Computed values

* CsCoPdAs2 (space group I-4m2): r²SCAN magnetic moment 0.00 μB per atom
* YRu$_3$P$_4$ (yttrium ruthenium phosphide) (space group P$\bar{6}$m2, hexagonal): r2SCAN+rVV10 magnetic moment 0.00 μB per atom